Relaxed structures from a DFT study of SiH3SiH2SiH2 adsorbed on Ni/Si-terminated NiSi(111) precovered with 1.9 acac per nm²

They can include metastable forms and reference structures, such as a clean host or a free molecule. Learned potentials proposed many of the starting structures, and made any amorphous part.

A slab (C15H28Ni56O6Si67), relaxed in rev-vdW-DF2 with the first 68 atoms held:
172
Lattice="12.7812 0 0 -2.3901 12.0786 0 0 0 27.5" pbc="T T F"
Si 12.391 1.375 6
Si 5.402 4.395 6
Si 11.195 7.415 6
Si 4.207 10.434 6
Ni 7.761 0.351 6.214
Ni 0.773 3.371 6.214
Ni 6.566 6.391 6.214
Ni -0.422 9.41 6.214
Si 2.795 2.331 6.349
Si 8.588 5.351 6.349
Si 1.6 8.37 6.349
Si 7.393 11.39 6.349
Si 8.068 2.721 6.425
Si 1.08 5.741 6.425
Si 6.873 8.76 6.425
Si -0.115 11.78 6.425
Ni 10.09 1.681 6.56
Ni 3.102 4.701 6.56
Ni 8.895 7.721 6.56
Ni 1.907 10.74 6.56
Si 5.46 0.657 6.774
Si 11.253 3.677 6.774
Si 4.265 6.697 6.774
Si 10.058 9.716 6.774
Ni 4.741 2.824 7.511
Ni 10.534 5.844 7.511
Ni 3.546 8.863 7.511
Ni 9.339 11.883 7.511
Ni 1.213 1.257 7.78
Ni 7.007 4.277 7.78
Ni 0.018 7.296 7.78
Ni 5.811 10.316 7.78
Si 7.483 0.404 8.517
Si 0.494 3.424 8.517
Si 6.288 6.443 8.517
Si -0.701 9.463 8.517
Ni 8.646 2.4 8.731
Ni 1.658 5.42 8.731
Ni 7.451 8.439 8.731
Ni 0.463 11.459 8.731
Si 10.668 1.36 8.866
Si 3.16 1.75 8.942
Si 3.68 4.379 8.866
Si 8.953 4.77 8.942
Si 9.473 7.399 8.866
Si 1.965 7.789 8.942
Si 2.485 10.419 8.866
Si 7.758 10.809 8.942
Ni 5.182 0.71 9.077
Ni 10.975 3.73 9.077
Ni 3.987 6.749 9.077
Ni 9.78 9.769 9.077
Si 6.345 2.706 9.291
Si -0.643 5.725 9.291
Si 5.15 8.745 9.291
Si -1.838 11.765 9.291
Ni -0.167 1.853 10.028
Ni 5.627 4.873 10.028
Ni -1.362 7.892 10.028
Ni 4.432 10.912 10.028
Ni 9.087 0.286 10.296
Ni 2.099 3.305 10.296
Ni 7.892 6.325 10.296
Ni 0.903 9.345 10.296
Si 8.368 2.453 11.033
Si 1.38 5.472 11.033
Si 7.173 8.492 11.033
Si 0.185 11.512 11.033
Ni 3.738 1.441 11.246
Ni 8.33 10.508 11.249
Ni 9.521 4.477 11.271
Ni 2.548 7.497 11.261
Si 5.76 0.38 11.405
Si 11.551 3.396 11.389
Si 4.056 3.792 11.411
Si 4.578 6.434 11.393
Si 9.838 6.841 11.383
Si 10.349 9.453 11.388
Si 2.854 9.837 11.433
Si 11.052 0.764 11.45
Ni -0.922 5.738 11.538
Ni 6.074 2.712 11.555
Ni 4.875 8.771 11.567
Ni -2.098 11.788 11.554
Si 1.45 1.724 11.831
Si 7.219 4.753 11.825
Si 0.267 7.736 11.819
Si 6.053 10.786 11.828
Ni 0.732 3.884 12.554
Ni -0.523 9.941 12.587
Ni 7.653 0.922 12.681
Ni 6.444 6.983 12.692
Ni 9.954 2.338 12.805
Ni 2.967 5.364 12.766
Ni 8.765 8.394 12.804
Ni 1.733 11.375 12.798
Ni 10.338 6.403 13.535
Si 3.449 1.388 13.611
Ni 4.62 3.433 13.61
Si 9.174 4.372 13.633
Si 8.071 10.444 13.635
Ni 11.672 0.401 13.659
Si 2.248 7.399 13.653
Ni 3.348 9.467 13.656
Si 11.871 2.806 13.922
Si -0.518 5.304 13.895
Si 10.712 8.711 13.915
Si 4.835 5.765 13.954
Ni -0.069 7.567 14.024
Si -1.357 11.568 14.03
Si 3.639 11.788 13.957
Ni 1.119 1.756 14.11
Si 6.689 2.515 14.088
Ni 6.899 4.76 14.08
Si 5.442 8.559 14.111
Ni 5.724 10.795 14.069
Si 9.46 0.643 14.2
Si 2.436 3.724 14.197
Si 8.212 6.724 14.207
Si 1.114 9.653 14.211
O 6.742 1.837 15.643
C 6.258 0.483 15.741
O 5.51 7.872 15.667
O 0.477 10.15 15.696
C -0.89 10.589 15.745
H 0.963 1.696 15.776
C 5.043 6.511 15.752
C 10.889 9.372 15.757
O 9.332 0.799 15.894
O 8.111 6.854 15.908
O -0.449 7.524 16.096
C 6.112 5.518 16.164
H 9.934 9.736 16.163
C 4.929 11.562 16.153
H 4.287 1.116 16.319
Si 1.617 3.085 16.251
C 7.473 5.693 16.307
H 3.045 7.108 16.332
C 6.29 11.733 16.305
H 5.714 4.596 16.6
H 9.305 4.597 16.566
C -1.365 8.24 16.552
H 4.524 10.648 16.598
H 8.105 10.638 16.597
C 5.081 0.454 16.696
C 3.858 6.462 16.7
H 3.47 5.435 16.793
H 2.276 11.519 16.797
H 11.644 4.69 16.891
H 2.076 0.161 17.017
C -1.037 11.415 17.015
C 8.342 4.75 17.08
C 7.142 10.799 17.106
H -2.053 11.834 17.096
H 2.701 2.566 17.152
H 7.856 3.776 17.229
H 6.65 9.831 17.267
Si -0.03 4.025 17.637
H 5.394 0.822 17.689
H 4.159 6.819 17.7
H 9.732 7.755 17.733
C 10.81 7.934 17.886
H -0.836 10.793 17.904
H 8.569 5.199 18.064
H 7.364 11.27 18.08
H 11.271 7.05 18.342
H 12.165 2.9 18.442
H 1.387 6.791 18.451
H 10.901 8.799 18.562
Si 0.979 5.53 19.134
H 2.186 4.897 19.75
H 0.026 5.876 20.234

A slab (C15H28Ni56O6Si67), relaxed in rev-vdW-DF2 with the first 68 atoms held:
172
Lattice="12.7812 0 0 -2.3901 12.0786 0 0 0 27.5" pbc="T T F"
Si 12.391 1.375 6
Si 5.402 4.395 6
Si 11.195 7.415 6
Si 4.207 10.434 6
Ni 7.761 0.351 6.214
Ni 0.773 3.371 6.214
Ni 6.566 6.391 6.214
Ni -0.422 9.41 6.214
Si 2.795 2.331 6.349
Si 8.588 5.351 6.349
Si 1.6 8.37 6.349
Si 7.393 11.39 6.349
Si 8.068 2.721 6.425
Si 1.08 5.741 6.425
Si 6.873 8.76 6.425
Si -0.115 11.78 6.425
Ni 10.09 1.681 6.56
Ni 3.102 4.701 6.56
Ni 8.895 7.721 6.56
Ni 1.907 10.74 6.56
Si 5.46 0.657 6.774
Si 11.253 3.677 6.774
Si 4.265 6.697 6.774
Si 10.058 9.716 6.774
Ni 4.741 2.824 7.511
Ni 10.534 5.844 7.511
Ni 3.546 8.863 7.511
Ni 9.339 11.883 7.511
Ni 1.213 1.257 7.78
Ni 7.007 4.277 7.78
Ni 0.018 7.296 7.78
Ni 5.811 10.316 7.78
Si 7.483 0.404 8.517
Si 0.494 3.424 8.517
Si 6.288 6.443 8.517
Si -0.701 9.463 8.517
Ni 8.646 2.4 8.731
Ni 1.658 5.42 8.731
Ni 7.451 8.439 8.731
Ni 0.463 11.459 8.731
Si 10.668 1.36 8.866
Si 3.16 1.75 8.942
Si 3.68 4.379 8.866
Si 8.953 4.77 8.942
Si 9.473 7.399 8.866
Si 1.965 7.789 8.942
Si 2.485 10.419 8.866
Si 7.758 10.809 8.942
Ni 5.182 0.71 9.077
Ni 10.975 3.73 9.077
Ni 3.987 6.749 9.077
Ni 9.78 9.769 9.077
Si 6.345 2.706 9.291
Si -0.643 5.725 9.291
Si 5.15 8.745 9.291
Si -1.838 11.765 9.291
Ni -0.167 1.853 10.028
Ni 5.627 4.873 10.028
Ni -1.362 7.892 10.028
Ni 4.432 10.912 10.028
Ni 9.087 0.286 10.296
Ni 2.099 3.305 10.296
Ni 7.892 6.325 10.296
Ni 0.903 9.345 10.296
Si 8.368 2.453 11.033
Si 1.38 5.472 11.033
Si 7.173 8.492 11.033
Si 0.185 11.512 11.033
Ni 3.736 1.433 11.25
Ni 9.519 4.458 11.243
Ni 2.556 7.499 11.255
Ni 8.319 10.52 11.279
Si 5.753 0.364 11.423
Si 11.043 0.777 11.407
Si 11.562 3.409 11.387
Si 4.053 3.786 11.407
Si 4.571 6.426 11.394
Si 9.848 6.822 11.408
Si 10.336 9.435 11.417
Si 2.856 9.835 11.447
Ni -2.11 11.775 11.542
Ni 6.072 2.7 11.557
Ni -0.907 5.752 11.576
Ni 4.871 8.759 11.568
Si 0.279 7.739 11.733
Si 1.443 1.73 11.828
Si 7.22 4.747 11.812
Si 6.04 10.771 11.822
Ni 0.724 3.904 12.574
Ni -0.536 9.953 12.63
Ni 7.673 0.896 12.666
Ni 6.433 6.975 12.685
Ni 9.948 2.35 12.787
Ni 2.955 5.352 12.766
Ni 8.741 8.404 12.765
Ni 1.734 11.35 12.844
Ni 11.634 0.474 13.57
Si 3.441 1.378 13.61
Ni 4.615 3.418 13.596
Si 9.183 4.387 13.609
Ni 10.346 6.42 13.595
Si 2.198 7.368 13.651
Ni 3.345 9.433 13.667
Si 11.855 2.844 13.927
Si 4.832 5.747 13.933
Ni -0.128 7.579 13.886
Si -1.467 11.622 13.923
Si 6.718 2.519 14.033
Si -0.498 5.345 13.98
Si 10.683 8.679 13.973
Si 8.137 10.36 13.985
Si 3.675 11.75 13.958
Ni 1.108 1.785 14.095
Ni 6.895 4.754 14.06
Si 5.467 8.547 14.135
Ni 5.759 10.768 14.076
Si 9.462 0.62 14.202
Si 2.436 3.718 14.206
Si 8.198 6.734 14.187
Si 1.084 9.559 14.213
O 8.861 10.075 15.532
O 6.742 1.863 15.592
C 10.2 9.616 15.62
C 6.314 0.494 15.709
C 5.006 6.474 15.733
O 5.485 7.829 15.674
H 1.008 1.603 15.758
C -1.619 10.872 15.769
O 9.366 0.951 15.892
O 8.047 6.799 15.88
O 0.673 10.017 15.88
C 6.063 5.456 16.122
Si 1.613 3.017 16.247
C 5.03 11.667 16.233
H 4.297 1.024 16.259
C 7.428 5.622 16.25
H 3.021 7.088 16.318
C -0.338 10.657 16.406
H -2.181 11.604 16.374
H 5.659 4.532 16.547
H 9.27 4.551 16.519
C 6.325 12.031 16.54
C 5.141 0.446 16.668
C 3.82 6.421 16.679
H 3.417 5.399 16.755
H 9.666 7.875 16.802
H 4.655 10.801 16.787
H 2.431 11.487 16.822
H 11.356 3.759 16.916
C 10.323 8.75 16.869
C 8.303 4.688 17.027
H -1.42 8.409 16.997
H 2.708 2.508 17.145
H 0.524 7.006 17.066
H 7.829 3.707 17.168
H 8.112 11.169 17.346
H 5.429 0.886 17.639
Si -0.101 3.898 17.592
H 4.125 6.759 17.684
C 7.092 11.417 17.663
H 2.352 0.207 17.762
H 10.029 9.333 17.76
C -0.11 11.184 17.785
H 8.515 5.142 18.011
H 6.594 10.515 18.042
Si 0.308 6.114 18.245
H 0.812 10.78 18.219
H -0.969 10.936 18.427
H 9.539 0.082 18.477
H -0.139 3.066 18.845
H 1.533 6.148 19.104
H -0.836 6.645 19.05

A slab (C15H28Ni56O6Si67), relaxed in rev-vdW-DF2 with the first 68 atoms held:
172
Lattice="12.7812 0 0 -2.3901 12.0786 0 0 0 27.5" pbc="T T F"
Si 12.391 1.375 6
Si 5.402 4.395 6
Si 11.195 7.415 6
Si 4.207 10.434 6
Ni 7.761 0.351 6.214
Ni 0.773 3.371 6.214
Ni 6.566 6.391 6.214
Ni -0.422 9.41 6.214
Si 2.795 2.331 6.349
Si 8.588 5.351 6.349
Si 1.6 8.37 6.349
Si 7.393 11.39 6.349
Si 8.068 2.721 6.425
Si 1.08 5.741 6.425
Si 6.873 8.76 6.425
Si -0.115 11.78 6.425
Ni 10.09 1.681 6.56
Ni 3.102 4.701 6.56
Ni 8.895 7.721 6.56
Ni 1.907 10.74 6.56
Si 5.46 0.657 6.774
Si 11.253 3.677 6.774
Si 4.265 6.697 6.774
Si 10.058 9.716 6.774
Ni 4.741 2.824 7.511
Ni 10.534 5.844 7.511
Ni 3.546 8.863 7.511
Ni 9.339 11.883 7.511
Ni 1.213 1.257 7.78
Ni 7.007 4.277 7.78
Ni 0.018 7.296 7.78
Ni 5.811 10.316 7.78
Si 7.483 0.404 8.517
Si 0.494 3.424 8.517
Si 6.288 6.443 8.517
Si -0.701 9.463 8.517
Ni 8.646 2.4 8.731
Ni 1.658 5.42 8.731
Ni 7.451 8.439 8.731
Ni 0.463 11.459 8.731
Si 10.668 1.36 8.866
Si 3.16 1.75 8.942
Si 3.68 4.379 8.866
Si 8.953 4.77 8.942
Si 9.473 7.399 8.866
Si 1.965 7.789 8.942
Si 2.485 10.419 8.866
Si 7.758 10.809 8.942
Ni 5.182 0.71 9.077
Ni 10.975 3.73 9.077
Ni 3.987 6.749 9.077
Ni 9.78 9.769 9.077
Si 6.345 2.706 9.291
Si -0.643 5.725 9.291
Si 5.15 8.745 9.291
Si -1.838 11.765 9.291
Ni -0.167 1.853 10.028
Ni 5.627 4.873 10.028
Ni -1.362 7.892 10.028
Ni 4.432 10.912 10.028
Ni 9.087 0.286 10.296
Ni 2.099 3.305 10.296
Ni 7.892 6.325 10.296
Ni 0.903 9.345 10.296
Si 8.368 2.453 11.033
Si 1.38 5.472 11.033
Si 7.173 8.492 11.033
Si 0.185 11.512 11.033
Ni 3.736 1.441 11.249
Ni 8.33 10.508 11.248
Ni 9.522 4.478 11.275
Ni 2.551 7.496 11.256
Si 5.76 0.381 11.403
Si 11.554 3.398 11.39
Si 4.055 3.791 11.413
Si 4.578 6.432 11.394
Si 9.837 6.843 11.379
Si 10.348 9.453 11.388
Si 2.855 9.837 11.431
Si 11.053 0.764 11.451
Ni -0.923 5.739 11.537
Ni 6.073 2.713 11.556
Ni 4.875 8.77 11.567
Ni -2.097 11.789 11.556
Si 1.449 1.726 11.838
Si 7.217 4.752 11.827
Si 0.269 7.734 11.811
Si 6.052 10.788 11.826
Ni 0.735 3.884 12.559
Ni -0.525 9.939 12.585
Ni 7.651 0.926 12.683
Ni 6.446 6.981 12.687
Ni 9.957 2.339 12.803
Ni 2.967 5.36 12.769
Ni 8.764 8.393 12.805
Ni 1.734 11.375 12.795
Ni 10.332 6.397 13.529
Si 3.449 1.386 13.617
Ni 4.62 3.435 13.617
Si 9.166 4.367 13.635
Si 2.25 7.399 13.645
Si 8.074 10.446 13.634
Ni 11.671 0.403 13.663
Ni 3.349 9.466 13.651
Si 11.876 2.798 13.926
Si -0.534 5.295 13.893
Si 10.712 8.698 13.915
Si 4.834 5.773 13.956
Ni -0.067 7.56 14.01
Si -1.37 11.561 14.03
Si 3.638 11.786 13.951
Ni 1.125 1.752 14.121
Si 6.681 2.512 14.099
Ni 6.894 4.759 14.085
Si 5.455 8.569 14.095
Ni 5.727 10.803 14.066
Si 9.459 0.649 14.2
Si 2.443 3.717 14.208
Si 8.21 6.721 14.208
Si 1.113 9.651 14.204
C 6.255 0.467 15.738
O 6.726 1.827 15.652
C 5.043 6.541 15.747
O 5.531 7.893 15.653
O 0.475 10.149 15.689
C -0.898 10.57 15.738
C 10.9 9.338 15.762
O 9.326 0.801 15.894
H 1.051 1.731 15.857
O 8.113 6.853 15.909
O -0.402 7.51 16.065
C 4.933 11.55 16.145
C 6.099 5.538 16.169
H 9.945 9.681 16.187
H 4.273 1.067 16.315
Si 1.509 3.198 16.257
C 7.463 5.697 16.309
H 3.077 7.223 16.323
C 6.293 11.727 16.297
C -1.314 8.215 16.546
H 0.229 3.893 16.619
H 5.688 4.624 16.608
H 9.292 4.598 16.583
H 4.532 10.631 16.584
H 8.117 10.646 16.582
C 5.077 0.414 16.692
H 3.403 5.519 16.735
C 3.848 6.523 16.682
H 2.286 11.473 16.784
H 2.051 0.15 16.991
C -1.057 11.398 17.001
C 8.323 4.749 17.087
C 7.151 10.793 17.091
H -2.075 11.811 17.077
H 7.833 3.776 17.224
H 6.667 9.819 17.241
H 5.385 0.778 17.687
H 4.151 6.83 17.698
H 9.859 7.597 17.762
H 4.276 3.177 17.918
C 10.915 7.889 17.898
H -0.85 10.787 17.896
H 8.536 5.193 18.076
H 7.366 11.257 18.07
Si 2.813 3.11 18.221
H -1.308 7.066 18.36
H 10.922 8.775 18.55
H 2.451 4.395 18.907
H 3.2 0.163 19.457
H 0.97 1.042 19.828
Si 2.421 1.394 19.78
H 2.834 1.866 21.137
